Calculated properties

Q: What does HSE06 give for the N-decorated V_O near the interface of HfO₂/SiO₂/Si(001) (0.1 Å into the amorphous SiO₂ from interface 1, the upper (001) face of silicon against SiO₂) (remark: one site in one model; not checked against measurements)?
A: The passivation energy E_pass vs. molecular N₂ (E_F = E_v + E_g/2 of Si, exothermic if negative) is -0.32 eV and the energy change on passivation by NH₃, giving off 3/2 H₂, with the Fermi level at the centre of the silicon band gap (negative if energy is released) is 0.79 eV.

Task: estimate the PBE0-D3(BJ)/SMD//B3LYP-D4 result for the aqueous cleavage of the Si-O bond of Si(CH3)2(OH)-OH (a cluster model of a low-k organosilicate) by water (helped by H3PO4) (3 further explicit waters, etchant at 1 mol/L, an alternative to the lowest path found, associative path) (remark: this method missed its lab check).
Answer: ΔG‡ at 25 °C (maximum rise in G from the reactants or any prior minimum) 86.4 kJ mol⁻¹

Task: estimate the r²SCAN with semicore states result for a Ga atom (bonded to 4 O at 1.83 to 1.91 Å) (the higher in coupling of 2 such) in amorphous ternary oxide containing indium and gallium in a mole ratio of 1 to 2 (quenched structure 3, no defects) (remark: such values missed their lab check; a learned potential made the glass).
Answer: quadrupole interaction constant C_Q of the ⁷¹Ga nucleus 27.0 MHz

Task: estimate the r2SCAN result for Fe on Co's site in CoSi2 in Fm-3m.
Answer: net Bader charge of iron -0.93 e, Fe magnetic moment 0 μ_B and nearest Fe–Si separation 2.30 angstrom

Task: estimate the RPBE + harmonic transition-state theory on rescaled r²SCAN geometries and vibrations result for diffusion of interstitial S in SiTi in #62 (∥ [010], fastest axis) (remark: not checked against measurements; most of the impurity would be trapped at vacancies, so a measured diffusivity would be lower).
Answer: log₁₀[D(100 °C)/(m² s⁻¹)] -25.5, log₁₀[D(400 °C)/(m² s⁻¹)] -16.9, log₁₀[D(800 °C)/(m² s⁻¹)] -13.0, diffusion activation energy Q (from the slope of the Arrhenius plot at 400 °C) 1.42 eV and base-10 logarithm of the Arrhenius prefactor for diffusion in m²/s at 400 °C -6.3

Q: What does rev-vdW-DF2 give for an ordered monolayer of the alcohol C10H5F17O (R-OH → RO* + H*, R = 1H,1H,2H,2H-perfluorodecyl, H* on a surface anion) on uncovered (101̄0) surface of hexagonal wurtzite-type ZnO (packing density 1.99 molecules/nm², 1 per supercell) (remark: this kind of calculation missed its lab check; such changes were mostly too negative)?
A: The ΔWF upon coating (vacuum-level offset, band bending not included) is -0.51 eV.

Q: What does PBEsol give for the band of the bend of OH bonded to Si (mixed with the Si-O stretch of OH bonded to Si; motion of the slab's own bonds; the higher in wavenumber of 2 such; one mode per cell) at the reacting site before the step O-HfCl3* + glycol → O-HfCl2(OCH2CH2OH)* + HCl (earlier: HfCl4 binds at O-H and loses Cl as HCl) on α-cristobalite SiO2(101) with 4.9 single silanols per nm² (1.6 nm² cell) (remark: not checked against measurements)?
A: The per-cell infrared absorption intensity for light polarized normal to the surface is 2.0 km/mol.

Q: What does HSE06 on r²SCAN+rVV10 geometries give for Pca2₁ ZrO₂ with 12.5% Ti on the cation sites (Zr₂₈Ti₄O₆₄ SQS (one configuration), (001) film strained biaxially by 0%, collective polarization reversal, o-t-o path) (remark: not checked against measurements)?
A: The ferroelectric switching barrier is 34.1 meV per formula unit.

Task: estimate the r2SCAN result for Si on Y's site next to interstitial O in cubic Y2O3 in Ia-3 (charge -1, C1 symmetry, local vibrational mode: the 3rd highest of 5 found about its light atoms, mainly a stretch of O-Si).
Answer: kinetic energy distribution (KED) fraction for the more strongly contributing of 2 O atoms located 1.65 Å from the defect Si 0.44, proportion of the vibrational mode's kinetic energy localised on the silicon of the defect 0.40, fraction of the mode's kinetic energy on an O atom 1.65 Å from the defect's Si (smaller fraction of 2 such atoms) 0.12 and tilt of the defect Si atom's oscillation direction away from ⟨110⟩ 14 degrees

Q: What does RPBE//rev-vdW-DF2 give for the reaction Mo(CH2CHCH2)Cp(CO)2* + O* → Mo(CH2CHCH2)Cp(CO)* + CO2* on Mo(321) precovered with 10.8 O per nm² (surface cell area 1.67 nm²) (remark: the barrier may be far too high, as the path may not begin at the reactant's lowest pose; the layer rearranges into a higher form than its reference, and a lower one may exist; the clean surface was searched harder than the layer; only an estimate, as no saddle converged; it binds differently on the clean surface; the clean surface's cell may differ in width)?
A: The E_TS(covered) − E_TS(clean), both relative to the gas phase is 4.39 eV.

Q: What does RPBE//r²SCAN+rVV10 give for the ligand transfer Cl* + Al(CH3)3 → CH3* + AlCl(CH3)2, which hands CH3 to the added Co atom (originally bonded to 4 Cl) on (101̄4) CoCl₂ with one additional CoCl₂ unit (1.49 nm² surface cell) (remark: not checked against measurements)?
A: The energy of adsorption before the reaction step (negative if bound) is -0.59 eV and the energy of reaction between the separated reactants and the separated products is 0.00 eV.

Task: estimate the r²SCAN+rVV10//rev-vdW-DF2 result for the reaction (Cp)* → CHCHCHCHCH* on Al-terminated NiAl(100) (remark: not checked against measurements).
Answer: reaction energy for separately adsorbed reactants and products 0.11 eV

Q: What does RPBE//r²SCAN+rVV10 give for the etch step *SnF2 + *O + HF(g) + HF(g) → *SnF2-F + *O-H + HF(g) (HF splitting its H-F bond over SnF2 and O, with a second HF as the proton's relay) on rutile SnO₂(110) fluorinated to 4.7 terminal F and 4.7 bridging F per nm² (site Sn initially bonded to O at 2.02, 2.02, 2.03, 2.03 Å and F at 2.08, 2.08 Å, 1.29 nm² cell) (remark: not checked against measurements; sensitive to the slab's thickness)?
A: The forward barrier from the adsorbed state is 1.47 eV, the TS energy relative to isolated reactants is 1.50 eV, the reverse barrier from the adsorbed products is 0.03 eV and the effective barrier (largest energy rise from an earlier to a later state along the pathway, including desorption) is 1.72 eV.

Task: estimate the r²SCAN+rVV10 on rev-vdW-DF2 geometries result for an ordered monolayer of the thiol C6H5F9S (R-SH → RS* + H*, R = 1H,1H,2H,2H-perfluorohexyl, H* on a surface anion) on clean TiO₂ anatase (101) (remark: not checked against measurements; a small difference, which magnifies errors; at one density or more, protons moved, so the layer isn't quite the equation's product).
Answer: reaction energy per additional molecule as coverage goes from 2.07 to 2.58 nm⁻² (negative if favourable) -1.4 eV and reaction energy per additional molecule as coverage goes from 2.58 to 3.45 nm⁻² (negative if favourable) -1.2 eV

Task: estimate the DD-RSH-CAM result for Ce replacing Hf (Ce_Hf) in HfO₄Zr in #2 (atomically ordered alloy) (remark: a further charge may be stable; not checked against measurements).
Answer: maximum stable charge state 0.00 e and lowest stable net charge -1 e

Task: estimate the PBEsol result for the band of the S-H stretch of weakly hydrogen-bonded SH2 bonded to Zn (the highest in wavenumber of 3 such; one mode per cell) at the reacting site before the step S-H* + SiMe3(NMe2) → S-SiMe3* + HNMe2 on zinc-blende ZnS(110) with 1 ML of H₂S (one per surface Zn), one-third dissociated into SH and H (cell area 1.2 nm²) (remark: not checked against measurements; rough, from few k-points).
Answer: I_IR per cell (in-plane, x + y) 820 km/mol

Task: estimate the rev-vdW-DF2 with HSE06 band edges result for Fe replacing Zr (Fe_Zr) in O₆Pb₂TiZr in #160 (Δμ_i = 0 for all elements, relative to the elemental phases) (remark: not checked against measurements).
Answer: defect formation enthalpy with the Fermi energy at midgap 6.37 eV and preferred defect charge q with the electron chemical potential at mid-gap -1 e

Q: What does ωB97M-V/SMD//B3LYP-D4 give for the aqueous cleavage of the Ge-N bond of GeF3-NH2 (a cluster model of the oxidised surface of a nitride of Ge) by H3PO4 (3 further explicit waters, etchant at 1 mol/L, associative path) (remark: this method missed its lab check)?
A: The ΔG‡ component at 25 °C from the electronic energy in vacuum is 89.2 kJ mol⁻¹, the continuum solvation contribution to the Gibbs energy of activation at 25 °C is 5.5 kJ mol⁻¹, the ΔZPE‡ at 25 °C is -5.1 kJ mol⁻¹, the thermal contribution to the activation enthalpy (excluding zero-point energy) at 25 °C is -1.3 kJ mol⁻¹ and the entropic component of the activation free energy (−TΔS, 25 °C) is 2.5 kJ mol⁻¹.

Task: estimate the HSE06 result for an O vacancy with added 2 H near the interface of amorphous Al2O3 on amorphous SiO2 (2.6 Å into the amorphous Al2O3 from interface 1) (remark: one site in one model; the passivant doesn't stay bonded at the defect; includes a wider rearrangement of the stack; an unsure charge correction; this method missed its lab check).
Answer: E(+4/+2) − E_V, with E_V of amorphous Al₂O₃ 1.77 eV

Task: estimate the RPBE result for a lone Mg ad-atom on Rh(100) (remark: the same calculation in r2SCAN+rVV10 missed its lab check on barriers).
Answer: adatom migration barrier for hopping in the most favorable direction 0.492 eV

Task: estimate the optB86b-vdW on r²SCAN geometries result for a W interstitial defect (Wᵢ) in NNb₂ in #162 (remark: not checked against measurements).
Answer: solution energy of W relative to bulk W 6.46 eV

Q: What does LAK on r²SCAN geometries give for an O atom (bonded to 1 In, 2 Ga and 1 Zn at 1.87 to 2.31 Å) in amorphous indium gallium zinc oxide with an atomic ratio of In:Ga:Zn = 2:3:1 (quenched structure 5, no defects) (remark: such values missed their lab check; a learned potential made the glass)?
A: The C_Q (e²qQ/h) of ¹⁷O is 2.75 MHz.

Q: What does rev-vdW-DF2 give for the reaction Ti(N(CH3)2)3(Cp)* → Ti(N(CH3)2)2(Cp)* + N(CH3)2* on Si-terminated C54-TiSi2(111) precovered with 4.4 I per nm² (surface cell area 1.82 nm²) (remark: this method missed its lab check on clean surfaces' barriers; the layer rearranges into a higher form than its reference, and a lower one may exist; it binds differently on the clean surface)?
A: The E_TS(covered) − E_TS(clean), both relative to the gas phase is 0.87 eV.

Q: What does HSE06 on r²SCAN geometries give for a Ga atom (bonded to 4 O; 2.97 Å from the defect) at interstitial H (charge -1; as a hydroxyl; nearest metals Ga at 2.4 Å, In at 2.5 Å, Ga at 2.7 Å, Zn at 2.7 Å and In at 2.7 Å) in amorphous indium gallium zinc oxide with an atomic ratio of In:Ga:Zn = 2:1:1 (remark: such values missed their lab check; a learned potential made the glass; metals trap two of the electrons, and in HSE06 such forms are almost never as stable as charge +1; includes a lasting rearrangement of the glass)?
A: The quadrupole interaction constant C_Q of the ⁷¹Ga nucleus is -18.4 MHz.

Task: estimate the r²SCAN+rVV10 result for the reaction ScI2* + F* + SiI4(g) → ScI3* + SiFI3(g) at a top Sc atom (originally bonded to 6 F) on hexacoordinate site on the (100) face of ScF₃ (1.62 nm² surface cell) (remark: not checked against measurements; a state may be metastable).
Answer: reaction energy for uptake of the ligand 0.31 eV

Q: What does DD-RSH-CAM give for interstitial Au in ScAl7N8 in Cm (an ordered alloy) (remark: a lower state may be missing; spin-orbit coupling matters here, and is left out; less sure for a partly filled d or f shell; the carriers may be the host's own; a charge may not be stable; this method missed its lab check)?
A: The (3+/+) defect level above the top of the valence band is 0.62 eV and the (3+/+) defect level below the bottom of the conduction band is 5.38 eV.

Task: estimate the r²SCAN+rVV10//rev-vdW-DF2 result for the reaction acac* → CH3C(CH)O* + CH3CO* on Al/Cu-terminated η2-CuAl(001) (axes b < c < a) (acac: acetylacetonate) (remark: the same calculation in rev-vdW-DF2 missed its lab check).
Answer: E_a from the adsorbed reactant 0.67 eV

Task: estimate the ωB97M-V//ωB97X-D3(BJ) result for the gas-phase ion-pair formation e⁻ + AsCl2(hmds) → AsCl(hmds)⁺ + Cl⁻ + e⁻ (hmds: bis(trimethylsilyl)amido) (remark: not checked against measurements).
Answer: thermochemical threshold at 0 K 6.36 eV

Task: estimate the LC-ωPBE-D3(BJ)/SMD//B3LYP-D4 result for the breaking of the silicon-silicon bond in SiF₃-SiH₃ (a molecular model of silicon) by the NH₂O⁻ ion in water (explicit solvation by 3 further H2O, 1 mol dm⁻³ etchant, by an associative mechanism) (remark: this method missed its lab check).
Answer: ΔG‡ at 25 °C (maximum rise in G from the reactants or any prior minimum) 57.0 kJ mol⁻¹ and log₁₀(k_TST/s⁻¹) per bond (25 °C, [etchant] = 1 M) 2.8

Q: What does r²SCAN+rVV10 give for a Ti atom (in Cl2Ti; bonded to 2 Cl, and to 4 Co of the surface) of the adsorbed product of the step TiCl3* → TiCl2* + Cl* (earlier: TiCl4 dissociates at its bond to Cl) on bare Co(0001) surface (surface concentration Γ = 1.19 nm⁻²) (remark: the product may have lower forms)?
A: The Ti–Cl bond length is 2.29 angstrom, the shortest adsorbate–surface Ti–Co distance is 2.27 angstrom, the d_max(Ti–Co) to the surface is 2.80 angstrom and the vertical distance above the highest heavy atom of the adsorbate-free surface is 1.9 angstrom.

Q: What does harmonic transition-state theory on rev-vdW-DF2 give for F transfer to the surface (WF₆* → WF₅* + F*) on the Si-terminated (112) slab of tetragonal WSi₂ with a preadsorbed W layer of 18.5 atoms nm⁻² (surface cell area 1.24 nm²) (remark: this method missed its lab check on clean surfaces' barriers; the layer is metastable; only an estimate, as no saddle converged; may be too fast, as any rise to the separated fragments isn't counted)?
A: The log10 of the fraction of gas-phase collisions with the surface that lead to reaction at 300 °C is 0.0.

Q: What does PBE0-D3(BJ) on r²SCAN+rVV10 geometries give for the reaction Zn-O + CH3OH → Zn-OCH3 + H-O of one molecule with one Zn-O bond in a-InGaZnO₄ (at one 2.05 Å bond chosen for a low-lying TS, where the attacked Zn has 4 O neighbors and the leaving O has 2 Ga and 2 Zn, at 99°, 113° and 126° to the bond) (remark: a learned potential made the glass; the molecule falls apart with no barrier)?
A: The calculated zone-center band gap of the reacted supercell is 3.39 eV.